Relaxed structures from a DFT study of these cases:
- N on Si's site with added H near the interface of Si3N4 on Si(001)
- N on Si's site near the interface of Si3N4 on Si(001)

They can include metastable forms and reference structures, such as a clean host or a free molecule. Learned potentials proposed many of the starting structures, and made any amorphous part.

A periodic cell (H19N73Si162, charge -2), relaxed in r2SCAN:
254
Lattice="11.5491 0 0 0 11.5491 0 0.5542 0.4135 28.1478" pbc="T T T"
N 6.859 3.543 0.018
Si 6.556 8.961 0.03
N 11.397 5.042 0.093
N 6.548 10.649 0.109
H 0.112 6.001 0.285
N 4.034 3.94 0.453
N 4.154 0.243 0.565
Si 9.712 0.466 0.787
Si 9.916 4.574 0.977
Si 9.718 8.48 0.952
Si 2.478 3.465 1.139
Si 5.638 3.805 1.204
Si 2.545 11.527 1.226
Si 2.826 7.724 1.323
Si 5.643 11.424 1.402
Si 5.22 7.837 1.54
Si 9.973 2.373 2.212
Si 2.137 5.664 2.346
Si 9.778 6.401 2.375
Si 5.894 5.81 2.505
Si 9.645 10.207 2.475
Si 5.999 1.922 2.569
Si 2.176 9.639 2.565
Si 2.276 1.808 2.7
Si 5.727 9.683 2.919
Si 8.045 2.155 3.72
Si 0.197 6.053 3.702
Si 0.212 2.143 3.785
Si 7.885 6.044 3.771
Si 0.116 9.877 3.761
Si 3.981 5.766 3.891
Si 7.839 9.841 3.943
Si 4.157 1.925 4.054
Si 3.853 9.728 4.213
Si 0.208 4.1 5.112
Si 7.952 4.068 5.116
Si 0.194 7.92 5.144
Si 0.189 0.214 5.192
Si 7.914 0.258 5.222
Si 7.873 7.88 5.239
Si 4.073 3.92 5.308
Si 3.971 7.696 5.319
Si 4.026 0.111 5.49
Si 9.855 4.04 6.515
Si 9.836 7.848 6.549
Si 9.834 0.162 6.596
Si 2.09 4.015 6.573
Si 6.051 4.017 6.57
Si 2.049 7.831 6.622
Si 5.955 7.827 6.602
Si 2.039 0.184 6.692
Si 6.036 0.165 6.682
Si 9.849 2.128 7.915
Si 9.854 5.933 7.926
Si 2.073 2.131 7.996
Si 6.011 2.12 7.981
Si 2.094 5.915 7.973
Si 6.013 5.923 7.966
Si 2.103 9.75 7.987
Si 6.008 9.739 7.983
Si 9.843 9.753 7.953
Si 4.05 2.119 9.304
Si 7.948 2.117 9.313
Si 0.194 5.906 9.341
Si 4.058 5.921 9.298
Si 7.945 5.938 9.313
Si 4.061 9.747 9.32
Si 7.928 9.723 9.347
Si 11.72 2.119 9.358
Si 0.202 9.727 9.362
Si 7.956 0.159 10.623
Si 4.059 11.701 10.618
Si 4.046 4.027 10.695
Si 7.931 4.04 10.688
Si 11.749 4.033 10.744
Si 4.075 7.811 10.71
Si 0.213 11.697 10.651
Si 0.22 7.792 10.75
Si 7.954 7.807 10.753
Si 6.01 0.194 11.929
Si 2.15 0.176 11.988
Si 5.989 4.047 12.034
Si 9.856 11.669 12.011
Si 2.147 4.004 12.095
Si 9.821 4.009 12.08
Si 2.164 7.784 12.112
Si 6.001 7.788 12.099
Si 9.871 7.799 12.16
Si 9.946 2.042 13.33
Si 5.985 2.099 13.32
Si 2.145 9.793 13.328
Si 6.09 9.826 13.269
Si 2.14 2.064 13.402
Si 9.922 9.782 13.449
Si 2.172 5.866 13.571
Si 5.942 5.869 13.563
Si 9.819 5.861 13.552
Si 7.962 1.946 14.54
Si 4.15 9.966 14.512
Si 11.805 1.677 14.74
Si 4.097 2.189 14.729
Si 7.952 9.731 14.71
Si 0.308 9.719 14.823
Si 11.761 5.737 14.907
Si 7.867 5.794 14.947
Si 4.061 5.886 15.085
Si 4.127 8.182 15.934
Si 3.926 0.256 15.984
Si 11.734 3.635 16.019
Si 8.028 11.683 16.011
Si 7.921 3.656 16.098
Si 11.82 7.732 16.139
Si 7.81 7.846 16.16
N 2.314 0.464 16.423
Si 3.997 3.79 16.535
Si 0.889 11.137 16.648
H 9.82 9.734 17.098
Si 10.034 0.559 17.321
Si 9.867 3.064 17.308
Si 9.798 8.241 17.319
Si 2.245 8.507 17.265
Si 6.015 11.671 17.347
Si 5.902 8.503 17.437
Si 6.162 3.192 17.619
Si 1.77 3.439 17.727
N 1.565 9.984 17.981
H 2.053 1.202 18.063
N 6.044 10.103 18.166
N 6.252 1.526 18.45
N 2.785 7.403 18.511
N 1.604 1.932 18.641
N 5.668 7.343 18.718
H 6.383 6.622 18.763
N 9.798 3.992 18.879
N 6.631 4.317 18.934
N 1.275 4.67 18.936
H 11.605 7.305 18.927
H 6.777 10.07 18.887
N 3.99 5.099 19.448
Si 4.183 6.825 19.373
Si 1.39 7.386 19.531
Si 9.891 11.198 19.517
Si 9.754 8.748 19.638
Si 8.212 4.057 19.653
N 11.039 9.906 19.721
Si 1.179 10.147 19.683
Si 11.306 4.317 19.761
Si 0.761 1.454 20.081
N 8.636 10.107 20.139
Si 6.393 1.679 20.196
Si 5.346 4.292 20.169
Si 2.423 4.945 20.266
N 10.654 0.922 20.351
H 10.03 1.715 20.459
N 1.773 8.816 20.478
N 7.798 2.619 20.623
N 5.079 2.7 20.686
N 0.477 3.02 20.695
N 1.613 11.56 20.694
N 1.744 6.406 20.843
H 3.975 10.206 20.879
N 9.206 7.779 20.998
N 8.355 5.058 21.07
H 6.047 8.612 21.132
N 4.182 7.186 21.169
N 10.914 5.146 21.277
N 5.966 0.566 21.506
Si 2.62 7.788 21.504
H 6.493 5.777 21.583
Si 8.28 9.227 21.604
N 5.761 5.081 21.663
Si 9.537 6.179 21.668
N 3.053 4.405 21.813
N 6.559 9.205 21.786
N 3.958 10.404 21.881
Si 8.252 3.611 21.988
Si 4.851 1.802 22.136
Si 11.214 3.571 22.059
Si 4.269 5.713 22.19
Si 2.611 11.487 22.156
N 3.132 1.59 22.35
Si 5.664 10.586 22.29
N 9.756 2.843 22.395
H 11.556 8.784 22.429
Si 2.47 3.128 22.818
H 10.985 11.626 22.781
N 11.288 8.01 23.027
N 2.408 8.109 23.095
N 0.787 3.083 23.226
N 8.928 9.561 23.233
N 9.261 6.441 23.414
N 7.948 3.832 23.715
N 8.201 0.97 23.85
N 5.411 2.047 23.801
Si 9.797 8.109 23.806
N 2.063 10.864 23.766
N 10.864 11.555 23.794
Si 9.077 2.448 23.901
N 4.2 5.966 23.904
Si 1.093 7.46 23.893
N 6.027 10.848 24.003
N 1.335 5.819 24.091
H 4.411 7.95 24.236
Si 9.204 11.102 24.161
Si 2.649 9.283 24.288
Si 6.565 0.905 24.43
N 3.058 3.546 24.363
H 0.569 5.312 24.523
Si 8.368 5.349 24.47
Si 2.805 5.222 24.729
N 4.279 8.848 24.692
Si 0.778 11.56 24.745
Si 11.958 2.762 24.839
N 7.02 6.321 24.884
Si 4.443 2.813 25.049
Si 5.473 5.657 25.005
N 10.249 2.53 25.076
N 1.391 8.457 25.299
Si 5.538 9.791 25.279
N 1.273 1.502 25.525
N 10.086 8.413 25.537
N 5.222 4.153 25.778
N 8.796 10.855 25.845
N 11.925 4.098 25.91
N 9.1 4.915 26.005
N 11.876 10.733 26.124
N 6.566 1.031 26.18
Si 10.283 3.745 26.246
Si 11.652 9.053 26.235
N 3.911 1.747 26.303
N 6.971 8.854 26.277
Si 8.811 9.241 26.337
Si 6.749 7.09 26.438
N 2.8 5.347 26.477
N 4.74 10.598 26.523
N 5.174 6.533 26.567
Si 2.293 1.728 26.926
Si 7.992 0.404 27.019
Si 5.028 0.655 26.99
H 4.021 10.062 26.989
Si 4.428 5.071 27.059
Si 1.406 4.587 27.156
H 10.219 3.277 27.628
Si 8.575 5.105 27.675
N 7.772 6.599 27.686
Si 11.991 11.087 27.803
N 9.025 1.335 27.899
N 2.048 3.191 27.933
H 2.995 8.314 28.04
N 11.601 9.26 28.005
N 2.033 11.891 27.982
H 7.757 2.99 28.11
H 8.368 7.33 28.064
N 8.84 9.014 28.05

A periodic cell (H19N73Si162), relaxed in r2SCAN:
254
Lattice="11.5491 0 0 0 11.5491 0 0.5542 0.4135 28.1478" pbc="T T T"
N 6.86 3.539 0.015
Si 6.561 8.957 0.038
N 11.396 5.039 0.104
N 6.548 10.644 0.114
H 0.102 6.002 0.288
N 4.036 3.938 0.462
N 4.153 0.228 0.572
Si 9.713 0.456 0.795
Si 9.914 4.565 0.982
Si 9.722 8.473 0.952
Si 2.48 3.459 1.149
Si 5.642 3.796 1.207
Si 2.545 11.515 1.235
Si 2.825 7.707 1.332
Si 5.642 11.412 1.41
Si 5.222 7.822 1.544
Si 9.973 2.36 2.215
Si 2.136 5.649 2.358
Si 9.774 6.389 2.383
Si 5.894 5.795 2.513
Si 9.643 10.19 2.486
Si 6 1.909 2.571
Si 2.176 9.62 2.577
Si 2.277 1.796 2.706
Si 5.726 9.665 2.926
Si 8.047 2.129 3.72
Si 0.191 6.029 3.71
Si 0.209 2.121 3.788
Si 7.883 6.022 3.782
Si 0.112 9.848 3.772
Si 3.982 5.742 3.903
Si 7.836 9.81 3.956
Si 4.16 1.903 4.059
Si 3.856 9.698 4.228
Si 7.952 4.037 5.117
Si 0.202 4.074 5.116
Si 0.183 0.19 5.193
Si 7.911 0.232 5.225
Si 0.183 7.89 5.157
Si 4.074 3.893 5.317
Si 3.97 7.663 5.341
Si 7.862 7.848 5.261
Si 4.025 0.087 5.496
Si 9.849 4.006 6.52
Si 9.829 0.132 6.599
Si 2.084 3.983 6.573
Si 6.058 3.973 6.575
Si 2.038 7.796 6.633
Si 5.95 7.777 6.641
Si 9.825 7.81 6.569
Si 6.035 0.134 6.689
Si 2.032 0.157 6.691
Si 9.84 2.095 7.921
Si 9.838 5.886 7.945
Si 2.064 2.101 7.997
Si 6.01 2.084 7.996
Si 2.079 5.873 7.98
Si 6.017 5.85 8
Si 2.09 9.723 7.984
Si 6.001 9.711 7.995
Si 9.831 9.724 7.959
Si 4.036 2.079 9.306
Si 7.949 2.078 9.331
Si 4.041 5.84 9.303
Si 4.043 9.715 9.317
Si 11.711 2.082 9.361
Si 7.95 5.876 9.366
Si 11.727 5.853 9.353
Si 0.191 9.691 9.362
Si 7.921 9.694 9.361
Si 4.041 11.671 10.621
Si 7.947 11.677 10.644
Si 3.991 3.955 10.735
Si 0.213 7.748 10.739
Si 4.098 7.751 10.658
Si 11.745 11.662 10.651
Si 7.921 3.965 10.757
Si 11.721 3.977 10.767
Si 7.959 7.78 10.767
Si 5.987 11.719 11.932
Si 2.197 7.663 12.028
Si 2.125 11.648 11.99
Si 9.857 11.614 12.033
Si 5.936 4.005 12.058
Si 5.989 7.767 12.083
Si 2.074 3.899 12.167
Si 9.834 3.95 12.16
Si 9.882 7.782 12.171
Si 2.237 9.655 13.209
Si 5.87 2.06 13.342
Si 6.118 9.804 13.256
Si 9.856 1.943 13.415
Si 2.046 1.915 13.51
Si 5.921 5.858 13.541
Si 9.99 9.757 13.489
Si 2.172 5.814 13.565
Si 9.8 5.856 13.566
Si 4.168 9.916 14.485
Si 7.833 1.972 14.565
Si 0.496 9.585 14.739
Si 7.974 9.743 14.706
Si 3.994 2.11 14.813
Si 7.83 5.83 14.929
Si 11.76 5.8 14.888
Si 11.666 1.8 14.96
Si 4.061 5.856 15.068
Si 4.151 8.139 15.918
Si 3.834 11.685 16.029
Si 7.903 11.706 15.994
Si 7.845 3.728 16.082
Si 11.705 3.797 16.119
Si 11.853 7.744 16.182
Si 7.805 7.869 16.154
N 11.516 0.633 16.354
Si 3.981 3.799 16.549
Si 1.355 11.066 16.461
H 9.82 9.782 17.018
Si 9.915 0.759 17.228
Si 9.783 3.222 17.3
Si 9.805 8.298 17.277
Si 2.306 8.492 17.263
Si 5.946 11.662 17.391
Si 5.905 8.493 17.452
Si 6.136 3.213 17.639
Si 1.802 3.501 17.756
N 1.77 10.109 17.919
N 6.008 10.096 18.188
H 2.347 1.253 18.282
N 6.23 1.533 18.449
N 2.801 7.407 18.515
N 1.702 1.955 18.63
N 5.681 7.334 18.725
H 6.382 6.598 18.752
N 9.768 4.066 18.884
N 6.604 4.34 18.939
H 11.607 7.32 18.917
H 6.747 10.074 18.904
N 1.27 4.704 18.952
Si 4.196 6.83 19.396
Si 9.976 11.22 19.418
N 3.975 5.109 19.453
Si 1.394 7.396 19.527
N 11.124 9.935 19.534
Si 9.816 8.771 19.59
Si 1.258 10.2 19.636
Si 8.185 4.106 19.668
Si 11.291 4.35 19.769
Si 0.808 1.482 20.071
N 8.732 10.151 20.071
Si 6.389 1.703 20.212
Si 5.326 4.307 20.191
N 10.7 0.944 20.259
Si 2.417 4.974 20.297
H 10.068 1.718 20.434
N 1.792 8.847 20.431
N 7.794 2.653 20.609
N 5.07 2.712 20.693
N 0.477 3.038 20.672
N 1.661 11.591 20.665
N 1.739 6.442 20.852
H 4.012 10.262 20.859
N 9.258 7.818 20.951
H 6.113 8.678 21.045
N 8.351 5.094 21.079
N 4.184 7.203 21.171
N 10.915 5.158 21.282
N 5.978 0.59 21.51
Si 2.629 7.83 21.497
H 6.493 5.787 21.599
Si 8.338 9.279 21.562
N 5.752 5.1 21.672
Si 9.547 6.213 21.667
N 6.616 9.264 21.711
N 3.05 4.426 21.825
N 3.982 10.418 21.868
Si 8.265 3.633 21.989
Si 11.218 3.574 22.058
Si 4.86 1.817 22.155
Si 4.267 5.737 22.214
Si 2.639 11.5 22.17
Si 5.692 10.601 22.288
N 3.139 1.607 22.351
N 9.76 2.836 22.372
H 11.574 8.83 22.477
Si 2.479 3.143 22.835
H 11.003 11.622 22.788
N 11.293 8.016 23.014
N 2.402 8.139 23.082
N 0.794 3.085 23.217
N 8.959 9.592 23.198
N 9.255 6.473 23.401
N 7.967 3.85 23.705
N 8.207 0.984 23.848
N 5.417 2.053 23.813
Si 9.804 8.132 23.803
N 2.072 10.878 23.759
N 10.876 11.57 23.799
Si 9.085 2.457 23.894
N 4.199 5.983 23.919
Si 1.098 7.469 23.888
N 6.045 10.847 23.998
N 1.342 5.829 24.089
H 4.411 7.949 24.239
Si 9.214 11.12 24.163
Si 2.655 9.294 24.294
Si 6.574 0.909 24.44
N 3.065 3.557 24.373
H 0.576 5.331 24.536
Si 8.373 5.37 24.47
Si 2.806 5.233 24.747
N 4.286 8.857 24.678
Si 11.969 2.773 24.84
Si 0.788 11.574 24.753
N 7.02 6.332 24.884
Si 5.476 5.667 25.018
N 10.259 2.548 25.063
Si 4.447 2.82 25.066
N 1.395 8.468 25.291
Si 5.547 9.793 25.28
N 1.282 1.513 25.527
N 10.088 8.43 25.527
N 5.225 4.161 25.786
N 8.797 10.861 25.839
N 11.935 4.109 25.908
N 9.107 4.93 25.999
N 11.886 10.739 26.127
N 6.568 1.03 26.186
Si 10.29 3.76 26.24
Si 11.657 9.06 26.234
N 3.915 1.752 26.314
N 6.975 8.859 26.277
Si 8.813 9.248 26.339
Si 6.754 7.096 26.445
N 2.801 5.354 26.491
N 4.737 10.602 26.513
N 5.178 6.54 26.575
Si 2.296 1.731 26.939
Si 7.993 0.403 27.026
Si 5.029 0.653 26.998
H 4.026 10.059 26.985
Si 4.432 5.078 27.073
Si 1.408 4.59 27.167
H 10.215 3.273 27.615
Si 8.576 5.104 27.675
N 7.775 6.6 27.691
Si 11.994 11.085 27.81
N 9.031 1.329 27.904
N 2.048 3.192 27.942
H 2.99 8.295 28.05
N 8.845 9.014 28.049
N 11.602 9.257 28.003
N 2.033 11.89 27.99
H 7.761 2.987 28.109
H 8.378 7.327 28.066

A periodic cell (H19N73Si162, charge -2), relaxed in r2SCAN:
254
Lattice="11.5491 0 0 0 11.5491 0 0.5542 0.4135 28.1478" pbc="T T T"
N 6.857 3.547 0.014
Si 6.566 8.961 0.048
N 11.392 5.049 0.09
N 6.549 10.649 0.113
H 0.128 5.993 0.319
N 4.037 3.946 0.457
N 4.153 0.229 0.566
Si 9.714 0.467 0.801
Si 9.916 4.576 0.986
Si 9.727 8.479 0.96
Si 2.478 3.475 1.151
Si 5.641 3.806 1.212
Si 2.543 11.525 1.236
Si 2.822 7.725 1.329
Si 5.64 11.419 1.414
Si 5.215 7.83 1.542
Si 9.972 2.378 2.218
Si 2.132 5.667 2.356
Si 9.775 6.405 2.38
Si 5.893 5.806 2.514
Si 9.644 10.209 2.48
Si 5.992 1.92 2.573
Si 2.165 9.635 2.572
Si 2.265 1.809 2.7
Si 5.721 9.673 2.924
Si 8.039 2.151 3.719
Si 0.186 6.04 3.712
Si 0.201 2.135 3.792
Si 7.881 6.038 3.776
Si 0.105 9.863 3.775
Si 3.975 5.76 3.898
Si 7.834 9.83 3.944
Si 4.145 1.919 4.051
Si 3.845 9.71 4.219
Si 0.195 4.089 5.124
Si 7.943 4.059 5.124
Si 0.175 0.204 5.202
Si 7.904 0.251 5.222
Si 0.178 7.901 5.165
Si 4.056 3.908 5.313
Si 3.955 7.68 5.339
Si 7.862 7.87 5.251
Si 4.013 0.101 5.487
Si 9.841 4.02 6.528
Si 9.818 0.147 6.603
Si 2.075 3.991 6.583
Si 6.036 4 6.571
Si 2.029 7.801 6.642
Si 5.943 7.805 6.618
Si 9.816 7.82 6.572
Si 2.025 0.161 6.695
Si 6.022 0.155 6.68
Si 9.832 2.109 7.924
Si 2.065 2.107 7.998
Si 5.996 2.107 7.987
Si 2.073 5.881 7.99
Si 5.992 5.891 7.978
Si 9.818 5.903 7.951
Si 2.083 9.728 7.988
Si 5.986 9.729 7.977
Si 9.815 9.737 7.95
Si 4.033 2.095 9.311
Si 7.932 2.098 9.328
Si 4.036 5.893 9.311
Si 4.037 9.722 9.317
Si 7.897 9.701 9.346
Si 11.709 2.091 9.361
Si 7.903 5.877 9.355
Si 11.715 5.869 9.355
Si 11.723 9.7 9.357
Si 4.042 11.675 10.617
Si 7.916 11.686 10.629
Si 11.738 11.67 10.65
Si 4.034 4 10.707
Si 4.045 7.793 10.709
Si 7.893 7.776 10.746
Si 11.736 7.765 10.745
Si 7.899 3.976 10.772
Si 11.732 3.991 10.762
Si 5.973 11.706 11.947
Si 9.825 11.619 12
Si 2.127 11.685 11.978
Si 2.135 4.007 12.099
Si 5.931 3.963 12.098
Si 9.828 3.961 12.14
Si 9.815 7.737 12.117
Si 2.134 7.758 12.101
Si 5.952 7.753 12.112
Si 2.111 9.762 13.323
Si 6.035 9.797 13.282
Si 2.168 2.042 13.369
Si 5.853 1.999 13.411
Si 9.869 1.952 13.374
Si 9.831 9.713 13.388
Si 5.923 5.823 13.557
Si 2.161 5.867 13.582
Si 9.805 5.855 13.569
Si 4.095 9.914 14.543
Si 7.868 1.928 14.578
Si 11.833 1.897 14.716
Si 7.899 9.697 14.712
Si 11.761 9.71 14.731
Si 3.952 2.011 14.924
Si 7.841 5.776 14.942
Si 11.757 5.851 14.931
Si 4.059 5.818 15.084
Si 4.192 8.096 15.913
Si 7.876 11.656 16.007
Si 7.875 3.672 16.104
Si 11.724 3.779 16.086
Si 7.817 7.811 16.162
Si 11.858 7.863 16.201
Si 0.446 11.564 16.154
Si 3.782 11.572 16.208
Si 3.972 3.762 16.578
N 2.111 11.241 16.962
H 9.684 9.763 17.104
Si 9.849 0.637 17.284
Si 9.829 3.116 17.294
Si 9.79 8.276 17.306
Si 2.394 8.534 17.262
Si 5.931 11.633 17.418
Si 5.936 8.461 17.456
Si 6.142 3.172 17.635
Si 1.784 3.497 17.748
H 1.979 1.176 18.046
N 2.146 10.16 18.007
N 6.056 10.058 18.209
N 6.239 1.503 18.475
N 2.81 7.384 18.503
N 1.584 1.952 18.592
H 6.366 6.533 18.713
N 5.7 7.302 18.732
N 9.796 4.01 18.876
N 6.618 4.312 18.939
H 11.61 7.306 18.918
H 6.835 10.038 18.878
N 1.277 4.698 18.96
Si 4.204 6.818 19.39
N 11.197 9.943 19.437
Si 9.997 11.21 19.43
N 3.987 5.098 19.464
Si 1.406 7.392 19.509
Si 9.883 8.758 19.602
Si 1.34 10.235 19.622
Si 8.208 4.075 19.653
Si 11.305 4.325 19.768
Si 0.793 1.479 20.071
N 8.811 10.122 20.123
Si 6.403 1.691 20.218
Si 5.344 4.297 20.188
N 10.707 0.908 20.32
Si 2.424 4.972 20.295
N 1.798 8.845 20.415
H 10.063 1.671 20.507
N 7.811 2.636 20.618
N 5.089 2.708 20.708
N 0.497 3.03 20.691
N 1.68 11.609 20.684
N 1.747 6.444 20.845
H 4.028 10.273 20.856
N 9.305 7.802 20.97
H 6.152 8.696 21.016
N 8.371 5.079 21.065
N 4.191 7.201 21.169
N 10.931 5.146 21.282
N 5.995 0.585 21.524
Si 2.635 7.829 21.485
H 6.5 5.793 21.588
Si 8.373 9.256 21.576
N 5.766 5.1 21.67
Si 9.565 6.196 21.665
N 6.644 9.258 21.71
N 3.055 4.428 21.829
N 3.998 10.418 21.868
Si 8.278 3.626 21.984
Si 11.234 3.571 22.065
Si 4.879 1.815 22.164
Si 4.277 5.736 22.205
Si 2.656 11.507 22.173
Si 5.712 10.594 22.287
N 3.16 1.608 22.369
N 9.774 2.836 22.38
H 11.58 8.823 22.483
Si 2.491 3.143 22.837
H 11.007 11.64 22.786
N 11.305 8.014 23.029
N 2.41 8.146 23.073
N 0.807 3.087 23.227
N 8.97 9.576 23.219
N 9.271 6.458 23.405
N 7.973 3.844 23.703
N 5.435 2.054 23.82
Si 9.816 8.118 23.815
N 2.089 10.88 23.764
N 10.888 11.567 23.798
N 8.22 0.977 23.851
Si 9.095 2.454 23.897
N 4.21 5.984 23.914
Si 1.115 7.472 23.891
N 6.06 10.841 23.998
N 1.355 5.83 24.089
H 4.425 7.949 24.226
Si 9.228 11.113 24.169
Si 2.669 9.296 24.29
Si 6.587 0.903 24.441
N 3.079 3.559 24.374
H 0.59 5.335 24.539
Si 8.38 5.362 24.47
Si 2.819 5.235 24.744
N 4.3 8.854 24.671
Si 11.975 2.774 24.845
Si 0.8 11.574 24.753
N 7.03 6.329 24.88
Si 5.484 5.668 25.015
N 10.266 2.545 25.067
Si 4.46 2.82 25.068
N 1.412 8.47 25.293
Si 5.561 9.788 25.28
N 1.291 1.515 25.526
N 10.1 8.422 25.538
N 5.233 4.165 25.785
N 8.808 10.858 25.843
N 11.938 4.114 25.906
N 9.108 4.922 26
N 11.895 10.74 26.125
N 6.577 1.027 26.185
Si 10.295 3.757 26.246
Si 11.67 9.061 26.24
N 3.924 1.751 26.31
N 6.983 8.86 26.269
Si 8.821 9.245 26.344
Si 6.762 7.1 26.441
N 2.808 5.363 26.485
N 4.741 10.6 26.505
N 5.185 6.544 26.567
Si 2.305 1.736 26.938
Si 8.001 0.403 27.03
Si 5.035 0.65 26.998
H 4.042 10.053 26.989
Si 4.437 5.084 27.072
Si 1.413 4.597 27.164
H 10.228 3.273 27.62
Si 8.581 5.106 27.679
N 7.786 6.604 27.681
Si 11.997 11.094 27.812
N 9.038 1.336 27.896
N 2.057 3.199 27.929
H 2.987 8.313 28.045
N 11.606 9.263 28.003
N 2.039 11.897 27.982
H 7.758 2.995 28.111
H 8.378 7.331 28.073
N 8.848 9.019 28.051
